DFT results

According to r2SCAN+rVV10, Ag3 Ba2 K1 Te6 (Pmmn) has a formation energy of -1.0 eV per atom.
At the DFT-r2SCAN level, Al1 Hf2 Nb1 (Cmcm) shows a bulk modulus of 127 GPa.
According to DFT-r2SCAN, LiCo2B2 (I4/mmm) has a density of 5.31 g/cm³, an energy above competing phases of 115 meV/atom, a cohesive energy of 4.77 eV/atom and a states at Fermi level of 0.43 per eV per atom.
According to DFT-r2SCAN, Al1 C4 Li1 Si3 (P63mc) has a formation energy of -0.1 eV per atom.
According to a thermal average over PBEsol's bands (fitted to HSE06's, with spin-orbit coupling), As1 B1 (P63mc) (carriers: holes) has a holes' conductivity mass on HSE06's bands of 0.404 mₑ.
At the DFT-r2SCAN level, a (110)-oriented Fe8 Ni1 Pd3 surface (P4/mmm) shows a surface energy of 2.1 J/m².
At the strained cells' stresses (r2SCAN+rVV10) level, HgZnSn2P4 (I-42m) (temperature: 600, bands: hse06, carriers: holes, doping: 19) shows a longitudinal modulus, as AMSET was given it of 123 GPa.
At the DFT-r2SCAN level, a (110)-oriented Ag1 La3 surface (P4/mmm) shows a work function of 2.8 eV.
According to r2SCAN+rVV10, Al1 Bi1 Te2 Zn2 (P3m1) has a shear modulus of 25 GPa and a Young's modulus of 65 GPa.
According to DFT-r2SCAN, TiTa4B10 (Cmmm) has a formation energy of -0.8 eV per atom.
According to DFT-r2SCAN, ZrWRe2N6 (Amm2) (temperature: 300) (remark: without scattering by electrons) has a lattice thermal conductivity in its best direction at 300 K by the Boltzmann equation in r2SCAN of 71.83 W/(m K), a mean lattice thermal conductivity with one isotope of each element at 300 K by the Boltzmann equation in r2SCAN of 60.55 W/(m K), a lattice thermal conductivity along a at 300 K by the Boltzmann equation in r2SCAN of 23.50 W/(m K), a lattice thermal conductivity along b at 300 K by the Boltzmann equation in r2SCAN of 71.83 W/(m K) and a lattice thermal conductivity along c at 300 K by the Boltzmann equation in r2SCAN of 71.18 W/(m K).
According to DFT-HSE06, Ga2BP3N8 (R3) has a calculated band gap of 5.2 eV.
At the DFT-r2SCAN level, Cs8O (I4/m) shows a formation energy of -0.3 eV per atom.
At the DFT-r2SCAN level, Ca1 Li2 O1 (P3m1) shows a formation energy of -1.5 eV per atom.
According to DFT-HSE06, Ba2Pr3As4Br (R-3m) (remark: 4f levels left out) has a calculated band gap of 0.2 eV.
According to DFT-r2SCAN, half-Heusler TiNiGe (temperature: 300) has a lattice thermal conductivity along c at 300 K by the Boltzmann equation in r2SCAN of 26.09 W/(m K) and a rise in the lattice thermal conductivity in r2SCAN at 300 K with one isotope of each element of 15.7 %.
At the r2SCAN+U level, B2 Mo1 Ni1 O6 (R-3) shows a volume of 9 Å³ per atom.
At the the bands' velocities (r2SCAN, with PBEsol's spin-orbit correction) level, Al5 Hf1 Si1 Zr1 (Imm2) shows a plasma energy in r2SCAN of 4.61 eV.
According to DFT-HSE06, H1 K1 (Fm-3m) has a calculated least direct gap of 4.50 eV.
At the DFT-PBEsol level, N2 Na1 O2 Sc2 Zr1 (R-3m) shows a formation energy of -2.5 eV per atom.
According to DFT-r2SCAN, As3 B4 P1 (I-42m) has a shear modulus of 145 GPa and a Young's modulus of 329 GPa.
According to Boltzmann equation in PET-MAD, on a structure that the potential relaxed and DFT didn't, Bi1 Ni1 Y1 (P63mc) (temperature: 300) (remark: without scattering by electrons) has a lattice thermal conductivity along b at 300 K by the Boltzmann equation in a learned potential of 3.18 W/(m K) and a lattice thermal conductivity along c at 300 K by the Boltzmann equation in a learned potential of 2.92 W/(m K).
According to DFT-r2SCAN, Ta4CoGe (Cmme) has a shear modulus of 120 GPa and a Young's modulus of 304 GPa.
At the DFT-r2SCAN level, Al2 Cu6 Si1 (Immm) shows a net magnetic moment of 0.0 μB per atom.